Calculated properties

O-terminated TiN(111) (1 ML of O on the sites of the next N layer, with H on one third of the O atoms), surface Ti atom (bonded to 3 O, and to O and 2 Cl of the adsorbate; 1.1 Å above the adsorbate-free surface's top heavy atom) beside intact adsorbed MoOCl4, adsorbed at a surface density of 1.08 × 10¹⁴ per cm² by r2SCAN on r2SCAN+rVV10 geometries (remark: an idealized termination; a bond of the surface opens) => ground-state QTAIM charge of Ti 2.00 e, ground-state spin moment on the titanium atom -0.20 μ_B